According to LDA, Hf3AlP (Cmcm) has a calculated band-gap energy of 0.0 eV.